First-principles data

compound	system	theory	remark	ETS(covered) − ETS(clean), both relative to the gas phase [eV]
reaction MoCp(CO)2(NO)* + O* → MoCp(CO)(NO)* + CO2* on Mo(110) precovered with 11.4 O per nm²	lateral cell area: 1.75 nm²	rev-vdW-DF2	this method missed its lab check on clean surfaces' barriers; the layer has a lower arrangement that the search missed; the layer rearranges into a higher form than its reference, and a lower one may exist; the clean surface's cell may differ in width; the clean surface's value is doubtful	3.84
reaction of adsorbed H2 with adsorbed F to give adsorbed HF and adsorbed H on Ir(211) pre-covered with 14.6 F atoms per nm²	lateral cell area: 1.09 nm²	optB88-vdW//rev-vdW-DF2	the same calculation in rev-vdW-DF2 missed its lab check on clean surfaces' barriers; the layer has a lower arrangement that the search missed; the layer rearranges into a higher form than its reference, and a lower one may exist; the clean surface's value is doubtful; the clean surface was searched harder than the layer; it binds differently on the clean surface	1.44
HCOOH* → HCO* + OH* over Rh(211) precovered with acetylacetonate at 1.7 nm⁻²	1.78 nm² cell, acac: acetylacetonate	r²SCAN+rVV10//rev-vdW-DF2	the same calculation in rev-vdW-DF2 missed its lab check on clean surfaces' barriers; the slab's lower magnetic state isn't used; the clean surface's cell may differ in width	-0.09
TaI5* → TaI4* + I* on Cl-precovered, Si-terminated TaSi2(10-12) (7.9 Cl/nm²)	lateral cell area: 1.53 nm²	RPBE//rev-vdW-DF2	the surface itself rearranges; counts from the reactant's rearranged layer; the top may be too high, as its layer is in a higher form than the reactant's; may include a further rebuilding of the surface; the clean surface was searched harder than the layer; only an estimate, as no saddle converged; it binds differently on the clean surface; the clean surface's value is doubtful	2.08
reaction Si2Cl6* → 2 SiCl3* on Si-terminated tetragonal MoSi2(112) precovered with 2.4 (CH3)3CN per nm²	lateral cell area: 1.65 nm²	optB88-vdW//rev-vdW-DF2	the same calculation in rev-vdW-DF2 missed its lab check on clean surfaces' barriers; the clean surface's value is doubtful; only an estimate, as no saddle converged; the clean surface's cell may differ in width; it binds differently on the clean surface	0.87
CH3CH(CH3)OH(ads) → CH3CH(CH3)O(ads) + H(ads) on Ru(0001) with 1.3 nm⁻² of preadsorbed 1,5-cyclooctadiene	1.59 nm² cell, cod: 1,5-cyclooctadiene	optB88-vdW//rev-vdW-DF2	the same calculation in rev-vdW-DF2 missed its lab check on clean surfaces' barriers; the clean surface's cell may differ in width	0.00
dissociation of adsorbed RhCl3 into adsorbed RhCl2 and adsorbed Cl on Si-terminated MnP-type RhSi(011) (axes b < a < c) precovered with 12.6 Si atoms/nm²	lateral cell area: 1.58 nm²	r²SCAN+rVV10//rev-vdW-DF2	the same calculation in rev-vdW-DF2 missed its lab check on clean surfaces' barriers; the surface itself rearranges; the layer rearranges into a higher form than its reference, and a lower one may exist; the search may have missed a lower arrangement of the layer; only an estimate, as no saddle converged; the clean surface's value is doubtful	-1.41
the reaction Si2H6* → 2 SiH3* on Ni/Si-terminated NiSi(111) precovered with 0.6 iPr-dad per nm²	1.54 nm² cell, iPr-dad: 1,4-diisopropyl-1,4-diazabutadiene	RPBE//rev-vdW-DF2	the clean surface's value is doubtful; the clean surface's cell may differ in width	0.02
reaction Ni(iPr-amd)2* → Ni(iPr-amd)* + iPr-amd* on Al/Ni-terminated NiAl(110) precovered with 2.4 CH3 per nm²	1.64 nm² cell, iPr-amd: N,N'-diisopropylacetamidinate	optB88-vdW//rev-vdW-DF2	the same calculation in rev-vdW-DF2 missed its lab check on clean surfaces' barriers; the clean surface was searched harder than the layer; only an estimate, as no saddle converged; it binds differently on the clean surface	0.05
SiHCl3* dissociation to SiCl3* + H* on the (111) face of Si-terminated CoSi2 carrying 0.7 diisopropyl-diazabutadiene per nm²	1.49 nm² cell, iPr-dad: 1,4-diisopropyl-1,4-diazabutadiene	rev-vdW-DF2	this method missed its lab check on clean surfaces' barriers; DFT didn't follow the whole path; the clean surface's cell may differ in width	-0.23
Si3H8* → SiH3SiH2* + SiH3* on NbSi2(10-12) with Si termination and a CH3O precoverage of 7.8 per nm²	lateral cell area: 1.53 nm²	r²SCAN+rVV10//rev-vdW-DF2	the same calculation in rev-vdW-DF2 missed its lab check on clean surfaces' barriers; the surface itself rearranges; only an estimate, as no saddle converged; it binds differently on the clean surface; the clean surface's value is doubtful	4.04
dissociation of Si3H8* into SiH3SiHSiH3* and H* on the Si-terminated C54 TiSi2(111) surface precovered with 15.4 F atoms/nm²	lateral cell area: 1.36 nm²	rev-vdW-DF2	this method missed its lab check on clean surfaces' barriers; the layer has a lower arrangement that the search missed; the surface itself rearranges; counts from the reactant's rearranged layer; the top may be too high, as its layer is in a higher form than the reactant's; may include a further rebuilding of the surface; it binds differently on the clean surface; the clean surface's value is doubtful	2.85
the reaction SiH2Cl2* → SiHCl2* + H* on Si-terminated PtSi(011) (axes b < a < c) precovered with 15.8 Si per nm²	1.58 nm² cell	rev-vdW-DF2	this method missed its lab check on clean surfaces' barriers; the search may have missed a lower arrangement of the layer; it binds differently on the clean surface	0.26
fluorine transfer to the surface (TiF4* → TiF3* + F*) on Al-terminated Al3Ti(110) with an initial Al adatom density of 17.1 nm⁻²	lateral cell area: 1.4 nm²	rev-vdW-DF2	this method missed its lab check on clean surfaces' barriers; a structure isn't fully relaxed; DFT didn't follow the whole path; it binds differently on the clean surface	0.99
transfer of one chlorine atom from AlCl3* to the surface, leaving AlCl2*, on IrAl(110) (Al/Ir-terminated, 2.9 preadsorbed PF3/nm²)	lateral cell area: 1.02 nm²	r²SCAN+rVV10//rev-vdW-DF2	the same calculation in rev-vdW-DF2 missed its lab check on clean surfaces' barriers; the clean surface's value is doubtful	0.10
NiCl2* → NiCl* + Cl* on Ni-precovered, Si-terminated NiSi2(111) (15.6 Ni/nm²)	lateral cell area: 1.15 nm²	RPBE//rev-vdW-DF2	the clean surface's value is doubtful	0.13
reaction Ru(acac)2(CO)2* → Ru(acac)(CO)2* + acac* on Al-terminated RuAl(100) precovered with 22.3 Ru per nm²	1.61 nm² cell, acac: acetylacetonate	RPBE//rev-vdW-DF2	the program warned about an electronic state; the search may have missed a lower arrangement of the layer; the clean surface was searched harder than the layer; DFT didn't follow the whole path; it binds differently on the clean surface	0.08